Compound  Space group  Method  Remark  ω_max(Γ) [1/cm]
ZnFe2Co  P4mm  MACE-MPA-0 (machine-learned potential)  without LO-TO splitting  226